Computed values

[SevenNet-l3i5+D3(BJ) (machine-learned potential)] ordered Mg₁.₅Zn₀.₅SnO₃ [Pm, monoclinic], selenium substitutional on oxygen (next to 1 Mg and 3 Sn), 1 in 24: substitution energy = 3.29 eV
[WC] RbSb [P2₁/c, monoclinic], (010) slab, 10.7 Å film: electron affinity = 2.42 eV
[r²SCAN] Y₂Ag₂Sn [P4/mbm, tetragonal], (100) slab, 3.8 Å film: surface energy = 1.04 J/m2
[GGA-PBEsol] Ba2Au4Sn3Sb [C222], Ag substituting for Au (site 1 of 3), 1 in 12: substitution energy = 0.41 eV
[HSE] Cu₃NbSe₃Te [R3m, rhombohedral], sulfur substitutional on tellurium, 1 in 4 (remark: doubtful: it includes the strain energy of another functional's geometry): substitution energy = -0.57 eV
[r2SCAN+SOC] Fe₃Si (triiron silicide) [P6₃/mmc, hexagonal], (0001) slab, 6.1 Å film (remark: doubtful): work function = 4.77 eV
[r2SCAN+D3(BJ)] ordered In₀.₂₅Ga₀.₃₇₅Al₀.₃₇₅Sb [P1, triclinic], tin substitutional on antimony (site 6 of 8), 1 in 16: theoretical widest gap near the Fermi level = 0.239 eV, theoretical gap between filled and empty levels = 0.000 eV
[HSE] HfTa₂MoC₄ [I4̄m2, tetragonal], tin substitutional on tantalum (site 1 of 2), 6.25% Sn: density of states within about 0.4 eV of the Fermi level = 0.272 states/eV per atom
[r²SCAN] Nb₅Ni [Cmmm, orthorhombic], (010) slab, 13.2 Å film: mean distance to the nearest neighbour = 2.684 Å, distance between the film's outermost nuclei = 11.06 Å, shortest distance between two atoms = 2.587 Å
[DFT-LDA] ordered Rb₀.₅K₀.₅BiO₂ [C2, monoclinic]: electron effective mass = 0.91 m_e
[HSE] L12 VCo₃, tungsten substitutional on vanadium, 1 in 8: density of states within about 0.4 eV of the Fermi level = 0.407 states/eV per atom
[r²SCAN] Ca₄MgAg [P4/mmm, tetragonal], lithium substitutional on silver, 1 in 4: lattice constant a = 3.827 Å, lattice constant c = 13.71 Å, mean distance from the doped site to its 8 nearest neighbours = 3.315 Å, change in volume per atom = 1.519 %